AK13 predicts that ordered Mg0.8Zn0.2S in No. 160 (+0.75% uniaxial strain along [11-20]) has an electron band mass of 0.45 mₑ. r²SCAN+D3(BJ) predicts that C4H8N12S6 in No. 14 has an electron band mass of 2.44 mₑ. GLLB-SC gives PbMgS2 in P3m1 (at 4 GPa) an electron band mass of 0.58 mₑ. DFT (PBEsol) gives Cs2CdS2 in No. 72 an electron band mass of 0.29 mₑ. HSE06 hybrid DFT predicts that CsRbNaAs in P63mc (at 2 GPa) has an electron band mass of 0.18 mₑ. r2SCAN meta-GGA predicts that paraelectric LiNbO3 has an electron band mass of 0.62 mₑ. HSE06 hybrid DFT predicts that ordered AlP0.875As0.125 in No. 42 has an electron band mass of 0.31 mₑ. rVV10 predicts that C4H7N3S2 in P21/c (remark: doubtful: the cells may differ in a second way, such as a distortion that only some of them made, so their differences needn't come from the stated change) has an electron band mass of 0.70 mₑ. r2SCAN meta-GGA predicts that B5AlN4P2 in No. 146 (-0.5% biaxial strain in the (0001) plane) has an electron band mass of 0.66 mₑ. DFT (PBEsol) gives K2Sn4SeS7 in No. 1 (+1% biaxial strain in the (010) plane) an electron band mass of 0.81 mₑ. DFT (PBEsol) predicts that ScCuV2O7 in No. 5 (remark: doubtful: it relaxed to a cell whose proportions differ from the given one's by over 8%) has an electron band mass of 2.01 mₑ. MS-B86bl predicts that chalcopyrite MgSiP2 has an electron band mass of 0.35 mₑ.